Calculated properties

When the recoil ejection of HfF from the surface of initially bare amorphous HfO2, then modified (O replaced by 2 F: 0.8 per nm²) (kick along the outward normal to the group HfF as a whole with ligands that it shared with its neighbours, which has 5 Hf-O and 1 F-Hf bonds to the surface and whose Hf lies 1.08 Å below the highest atom, 1.19 nm² cell at 0 K) is calculated with r²SCAN (remark: not checked against measurements; a learned potential made the glass), the unrelaxed binding energy of HfF (cost of removal as a neutral unit, all atoms fixed) is 20.66 eV.
When the recoil ejection of SiO from the surface of 2×1-reconstructed Si0.5Ge0.5(100) with one H on each dimer atom, modified by adding O at 13.1 per nm² (whole-group outward normal kick of SiO (shared ligands counted), surface bonds 3 Si-O + 1 O-Si, Si depth 4.83 Å below the highest atom, 1.22 nm² cell at 0 K) is calculated with PBEsol on r2SCAN geometries (remark: not checked against measurements), the unrelaxed binding energy of SiO (cost of removal as a neutral unit, all atoms fixed) is 15.08 eV.